PET-OMAD-S (machine-learned potential) run on Hf₃WC₄ (Pm3̄m) finished: heat of formation = -0.75 eV atom⁻¹
PET-OMat-S (machine-learned potential) run on MnFe₃Co₂Ni₂ (C222) finished: heat of formation = 0.02 eV atom⁻¹
r2SCAN run on Nb₂H (C222) finished: heat of formation = -0.19 eV atom⁻¹
PBEsol run on WTi₅ (C2/m) finished: heat of formation = 0.02 eV atom⁻¹
LAK run on Ti₄Ga₂CN (P3̄m1) (remark: doubtful: it includes the strain energy of another functional's geometry) finished: heat of formation = -1.02 eV atom⁻¹
SevenNet-l3i5 (machine-learned potential) run on Sr₃Sc₂O₆ (I4/mmm) finished: heat of formation = -3.10 eV atom⁻¹
MACE-MPA-0 (machine-learned potential) run on TlAsTe₂ (R3m) finished: heat of formation = -0.15 eV atom⁻¹
r2SCAN run on Sr₃PbSe₄ (Pmmm) finished: heat of formation = -1.95 eV atom⁻¹
SevenNet-0 (machine-learned potential) run on NiGaAl (F4̄3m) finished: heat of formation = -0.43 eV atom⁻¹
r2SCAN+D3(BJ)-ATM run on TiNb₂Au₉ (P3̄m1) finished: heat of formation = 0.07 eV atom⁻¹
r2SCAN run on AlGaAs2O8 (I-4m2) finished: heat of formation = -1.70 eV atom⁻¹
r2SCAN run on TiTaInC (P6̄m2) finished: heat of formation = -0.70 eV atom⁻¹
PBEsol run on MgNi₂AuN (P4/mmm) finished: heat of formation = -0.26 eV atom⁻¹
rVV10 run on Mg₂V₂I₃Br₅ (Cm) (remark: not the ground state) finished: heat of formation = -1.31 eV atom⁻¹
PBEsol run on TaNbNi (Cmmm) finished: heat of formation = -0.12 eV atom⁻¹
N12 run on HfWSn (I4/mmm) finished: heat of formation = -0.14 eV atom⁻¹